Calculated properties

According to r2SCAN+rVV10, monoclinic palladium aluminum telluride (PdAlTe$_4$) (C2/m) has a Pd 4d orbital occupancy per atom of 9.1, a band center ε_4d − E$_F$ of occupied Pd states of -3.72 eV, an Al 3p orbital occupancy per atom of 2.0, a Te 5s orbital occupancy per atom of 1.8, a band center ε_5s − E$_F$ of occupied Te states of -11.23 eV and a Te 5p orbital occupancy per atom of 4.2. At the r2SCAN meta-GGA level, FeGaAl (I4mm) shows a modulus of rigidity of 97.5 GPa, an E of 231 GPa, a Poisson ratio of 0.19, a theoretical density of 6.53 g/cm3, a K of 123 GPa and a universal anisotropy index A^U of 0.82.